## zinc-blende gallium monoarsenide, Ga–Be complex (Ga_{As}–Be_{Ga}), charge -1, C3v symmetry, atom: the defect's Be, with 3 As as neighbours
r2SCAN results
on-site force constant (stiffest axis, with all other atoms held): 9.35 eV/Å²
on-site force constant (middle axis, with all other atoms held): 9.35 eV/Å²
on-site force constant (softest axis, with all other atoms held): 2.77 eV/Å²